Computed values

mBJ run on TiO₂ (titania) [P3₁21, No. 152], uniaxially strained by +1% along [11-20] (remark: doubtful) finished: hole mass (harmonic mean over directions) = 2.333 m_e; vs measured: unstrained TiO2 (anatase, I41/amd): hole mass = 0.8 m_e (298 K)
LDA run on WMoSe₃Te [P3m1, No. 156], under biaxial strain of -3.6% in the (0001) plane, other dimensions fixed finished: hole mass (harmonic mean over directions) = 2.370 m_e
WC run on CsInO2 [P63/mmc], at 16 GPa finished: hole mass (harmonic mean over directions) = 1.021 m_e
r²SCAN run on Ga₃AlP₃As [Cm, No. 8], +2% (001) biaxial strain finished: hole mass (harmonic mean over directions) = 0.221 m_e
PBE run on SnSi₂O₆ [C2, No. 5], under biaxial strain of +1.6% in the (001) plane, other dimensions fixed finished: hole mass (harmonic mean over directions) = 2.836 m_e
SCAN run on 2H-SiC [P63mc], +2.25% shear strain between [1-100] and [0001] finished: hole mass (harmonic mean over directions) = 0.656 m_e, energy relative to the unstrained cell = 2.749 meV/atom, shear stress = 3.716 GPa; vs measured: unstrained SiC (4H, P63mc): hole mass = 1 m_e (300 K)
non-SCC DFTB+LJ (tight binding) run on h-BN [P63/mmc], -2.4% uniaxial strain along [1-100], other dimensions held (remark: doubtful) finished: hole mass (harmonic mean over directions) = 0.907 m_e
PBEsol run on W₂MoO₉ [P-3m1, No. 164], +2.4% (11-20) biaxial strain (remark: doubtful) finished: hole mass (harmonic mean over directions) = 1.854 m_e
PBE run on Li3VO4 [Pmn21] (remark: doubtful) finished: hole mass (harmonic mean over directions) = 2.953 m_e
PBEsol run on Ba₂ZrTiO₆ [P4/mmm, No. 123], +3% (001) biaxial strain finished: hole mass (harmonic mean over directions) = 1.248 m_e, mean in-plane stress, positive in tension = 9.098 GPa
LDA run on MgZnGe₂O₆ [Pmc2₁, No. 26] finished: hole mass (harmonic mean over directions) = 2.866 m_e
r²SCAN run on Sc2InAl2N5 [I4/mmm], +2% uniaxial strain along [001] (remark: doubtful) finished: hole mass (harmonic mean over directions) = 0.456 m_e